First-principles data

| formula | symmetry | system | method | calculated band gap [eV] | experimental value |
|---|---|---|---|---|---|
| CaPbZr<sub>2</sub>O<sub>6</sub> | No. 123 | - | TPSS | 3.25 | - |
| cubic SnO<sub>2</sub> | No. 205 | under biaxial strain of +1% in the (111) plane | PBE0@PBE | 2.38 | unstrained SnO2 (P42/mnm): band gap = 3.6 eV (0 K) |
| Zn<sub>2</sub>SSe | No. 156 | - | PBEsol0 | 3.05 | - |
| AgHgAsO3 | Cc | - | DFT (r2SCAN) | 1.89 | - |